DFT results

r2SCAN+rVV10 run on β-Si3N4(0001) (6.0 NH2/nm², 6.0 NH/nm²), surface N atom (bonded to 2 H and Si, and to Hf of the adsorbate; donating an H bond to N; level with the adsorbate-free surface's top heavy atom) beside the adsorbed product of the step Hf-N-H* + SiH2I2 → Hf-N-SiH2I* + HI (earlier: HfCl4 binds at N-H and loses Cl as HCl, then NH3 replaces the grafted group's Cl with NH2, releasing HCl (three times)), coverage 0.67 per nm² (remark: the product may have lower forms) finished: distance from N to its nearest bonded H neighbour = 1.01 Å, longest N–H bond = 1.02 Å, N-Si bond distance = 1.73 Å, N–Hf(ads) bond length = 2.76 Å, length of the hydrogen bond donated to nitrogen, measured between H and the acceptor = 2.14 Å
r2SCAN+rVV10 run on (0001) face of AlN with three quarters of its outermost aluminum atoms bound to NH2 and the remainder to NH3, surface N atom (bonded to 3 H and Al; donating an H bond to F, donating 3 H bonds to N; level with the adsorbate-free surface's top heavy atom) beside reacted XeF2 (split into Xe (with no bond to the surface), F (with no bond to the surface) and F (on Al)), coverage 1.00 per nm² (remark: the slab has an unscreened polarization field; other products may be lower) finished: distance from N to its nearest bonded H neighbour = 1.02 Å, longest N–H bond = 1.06 Å, N-Al bond distance = 1.91 Å, length of the hydrogen bond donated to fluorine, measured between H and the acceptor = 1.54 Å, r(H···N) of the shortest donated H-bond = 1.79 Å